First-principles data

Within r²SCAN + SOC, triclinic gold scandium oxide Au₃ScO₆ (space group #2) (remark: The undoped crystal's own electrons and holes change the coefficient by 10 μV/K or more up to 10¹⁸ per cm³ at 900 K, and the second set's often at heavier doping and lower temperature too. Those values hang on the gap, and on giving electrons and holes the same relaxation time. r2SCAN usually makes a gap too narrow. HSE06 gives these bands a gap of 2.52 eV) is found to have a undoped Seebeck coefficient (600 K) of -131 μV/K and a undoped Seebeck coefficient (900 K) of -153 μV/K. 1T-tantalum carbosulfide was studied in PBEsol + SOC, where its plasma energy (a) equals 4.7 eV and its plasma energy (c) equals 0.94 eV. NiAs-type BeTe (space group P63/mmc) was studied in r2SCAN, where its nearest neighbours (Be–Te) equals 2.69 Å. Within HSE06 + SOC, negative charge carriers (e⁻) in phenacite (beryllium silicate) is found to have a Seebeck coefficient at 600 K (doping 1e+18 per cm³) of -495 μV/K, a Seebeck coefficient at 600 K (doping 1e+19 per cm³) of -300 μV/K and a Seebeck coefficient at 600 K (doping 1e+20 per cm³) of -125 μV/K.